Computed values

Ba$_{4}$CoFeN$_{4}$ (Pnma, no. 62) / r2SCAN / crystallographic density D$_{x}$: 5.42 g/cm³ / energy relative to the most stable decomposition products: 46 meV/atom / cohesive energy E$_{c}$: 4.31 eV per atom